Computed values

harmonic transition-state theory on r2SCAN+rVV10//rev-vdW-DF2 gives the reaction MoO2I2* + Si* → MoO2I* + SiI* on Mo(111) (remark: the same calculation in rev-vdW-DF2 missed its lab check on barriers; a bond is so stretched that an adsorbate may be little more than its pieces; no saddle, and the path may rise further; a reactant or product has no intact minimum) a base-10 logarithm of the per-site forward rate constant in s⁻¹ at 200 °C and unit coverages of -3.3, a base-10 logarithm of the per-site forward rate constant in s⁻¹ at 300 °C and unit coverages of -0.6 and a base-10 logarithm of the per-site forward rate constant in s⁻¹ at 400 °C and unit coverages of 1.3.
harmonic transition-state theory on r2SCAN+rVV10//rev-vdW-DF2 gives the CCHCC(O)CH₂CH₂CC* fragmentation step giving CH₂C(O)CCHC* + CH₂CC* on an Ir(100) slab (remark: the same calculation in rev-vdW-DF2 missed its lab check on barriers) a log10(k<sub>f</sub>/s⁻¹) at 200 °C of -1.1, a log10(k<sub>f</sub>/s⁻¹) at 300 °C of 1.6, a log10(k<sub>f</sub>/s⁻¹) at 400 °C of 3.5 and a log10 of the backward rate constant in site⁻¹ s⁻¹ at 300 °C and unit coverages of -1.7.
harmonic transition-state theory on r2SCAN+rVV10//rev-vdW-DF2 gives RhH(PF<sub>3</sub>)<sub>4</sub>(ads) → Rh(PF<sub>3</sub>)<sub>4</sub>(ads) + H(ads) on Rh(111) at an O precoverage of 7.6 nm⁻² (surface cell area 1.57 nm²) (remark: the same calculation in rev-vdW-DF2 missed its lab check on clean surfaces' barriers; an adsorbed state may be short-lived; it may split as it lands; the layer has a lower arrangement that the search missed; the search may have missed a lower arrangement of the layer; the slab's lower magnetic state isn't used; may be too fast, as any rise to the separated fragments isn't counted) a log10(k<sub>f</sub>/s⁻¹) at 200 °C of 4.8, a log10(k<sub>f</sub>/s⁻¹) at 300 °C of 6.0 and a log10(k<sub>f</sub>/s⁻¹) at 400 °C of 6.9.